* HfO2 in Pca21, Zr on Hf's site, charge -1, spin 1/2, about C1 symmetry, nucleus: Hf with 7 O at 2.07 to 2.34 Å, 3.27 Å from the atom with the most spin: r2SCAN on HSE06 geometries (remark: hardly checked against measurements for such a metal; the electron may be partly the host's own; the isotropic part lacks core polarization) Hf-177 isotropic HFCC -21.7 MHz, ¹⁷⁷Hf anisotropic hyperfine parameter b (A∥ = a + 2b) 2.23 MHz